Calculated properties

* fluorinated wurtzite ZnO(10-10) with 11.9 F/nm², top Zn atom (originally bonded to 4 F and 1 O) carrying 1 CF3COO (the surface has 1 F fewer), 1.34 nm² surface cell: r²SCAN+rVV10 (remark: the surface is metastable, as it has a lower form) Bader charge q of the zinc atom 1.44 e, overall QTAIM (Bader) charge of the ligands -0.71 e, Δz of the Zn atom (positive outward) -0.04 angstrom, smallest bond length linking the zinc atom to the surface 1.94 angstrom, number of surface atoms still bonded to the Zn atom 4
* LiNbO3-type TaLiO3, zinc at the lithium position: r²SCAN zinc Bader net charge at a total defect charge of +1 1.38 e